Computed values

gas-phase reaction Al(CH3CH(CH2)CH3)2(MeCp) → Al(CH3CH(CH2)CH3)(CH3CHCH2)(MeCp) + CH3
functional: a collision-limit estimate on ωB97M-V//PBE0-D3(BJ) with Lindemann falloff
remark: not checked against measurements
log10 of an upper bound on the rate constant in s⁻¹ (300 °C, in 100 Pa of N2): -11.6

reaction cod* → cyclo[CCH2CH2CHCHCH2CH2CH]* + H* on Ir(211), cod: 1,5-cyclooctadiene
functional: rev-vdW-DF2
C-H distance in the transition state (breaking bond): 1.49 Å
magnitude of the transition state's imaginary frequency (rigid slab): 648 cm-1
net Bader charge on the adsorbate in the transition state: -0.20 e
zero-point correction to the forward barrier: -0.17 eV

clean Rh(111), reaction OMe* → O* + CH3* (ligand's decomposition on a metal; following MeOH → OMe* + H), lateral cell area of 0.99 nm²
functional: r2SCAN+rVV10
remark: r2SCAN+rVV10's magnetism here may be an artefact
Bader charge of the reacting C atom at the transition state: 0.05 e
Bader charge of the reacting O atom at the transition state: -0.79 e

molybdenum (Mo) (Im-3m), randomly distributed C interstitials, defect-to-lattice-site ratio 12.0:100, frozen ions, orientationally averaged
functional: LDA + Kubo-Greenwood on PBEsol geometries
remark: not checked against measurements
residual resistivity: 55.8 μΩ cm
residual resistivity per defect concentration: 4.6 μΩ cm per % of sites